trigonal ordered CdS0.5Se0.5 (P3m1); HSE06@PBE; calculated minimum direct band gap 1.611 eV
PbSnI6 (R3), -2.4% uniaxial strain along [11-20]; MACE-MPA-0+D3(BJ) (machine-learned potential); E_strained − E_unstrained 0.968 meV per atom; tension-positive uniaxial stress -0.308 GPa
AlInN2 (P3m1); PET-OMAD-S (machine-learned potential); cell volume per atom 13 A^3/atom
tetragonal Ni3Pt2Co3 (P4mm); DFT (LDA); cell volume per atom 11 A^3/atom
orthorhombic PbAl2SrO6 (Imm2), at 3 GPa; PET-OMat-S (machine-learned potential); cell volume per atom 11 A^3/atom
rhombohedral ordered In0.5Al0.5As0.5P0.5 (R3m); DFT-PBEsol; cell volume per atom 24 A^3/atom
orthorhombic MgHg2STe2 (Imm2), -1% uniaxial strain parallel to [100]; DFT-PBEsol; lattice constant a 4.422 Å; unit-cell parameter b 4.475 Å; lattice parameter c 18.45 Å; theoretical density 6.484 g cm⁻³; average nearest-neighbor distance 2.656 Å; smallest first-neighbour distance of mercury 2.621 Å
As2S3 (C2/m); GW (G0W0 from PBE); calculated bandgap energy 1.3 eV; vs experiment: As2S3 (amorphous): optical gap = 2.3 eV (approximate one-photon absorption edge)